Calculated properties

| Crystal | Space group | Functional | Remark | Result |
|---|---|---|---|---|
| Pb6S5Se | P-3m1 | DFT-PBEsol | - | bulk modulus 58 GPa |
| MgLaIrGe2 | I-4m2 | PET-MAD-S 1.6 (machine-learned potential) | without LO-TO splitting | highest zone-center phonon frequency 299 cm⁻¹ |
| In3GaSb4 | R3m | PET-OMat-S (machine-learned potential) | - | shear modulus (Hill average) 18.10 GPa; Young's modulus (Hill average) 46.91 GPa; elastic constant C11 66.05 GPa; elastic constant C12 26.86 GPa; elastic constant C13 21.04 GPa; elastic constant C33 75.32 GPa |
| MoCu3 | P6_3/mmc | r2SCAN+rVV10 | - | density of states within about 0.2 eV of the Fermi level 0.722 states/eV per atom |